An O atom (bonded to 1 In and 2 Ga at 1.83 to 2.35 Å) in a-InGaZnO4 cooled at a rate of 3 × 10¹² K/s (defect-free, melt-quenched sample 4) was studied in r2SCAN with semicore states (remark: such values missed their lab check; a learned potential made the glass), where its ¹⁷O QCC (C_Q) equals 5.58 MHz.